First-principles data

Formula	Case	Functional	Remark	(1-/0) level's depth below the conduction band minimum [eV]	(2-/1-) level's depth below the conduction band minimum [eV]	(1-/0) level relative to the valence band maximum [eV]	(2-/1-) level relative to the valence band maximum [eV]
interstitial O in amorphous InGaZnO4 (cooled at 3 K/ps)	at a site where it rests at charge 0 as a peroxide ion, with O bonded to Ga at 2.01 Å, In at 2.19 Å, In at 2.30 Å, and O bonded to Zn at 1.96 Å, In at 2.42 Å	HISS	a learned potential made the glass; not checked against measurements, and a related check on crystals missed; a single hole may be bound too weakly; one site in one model	0.91	1.46	2.65	2.10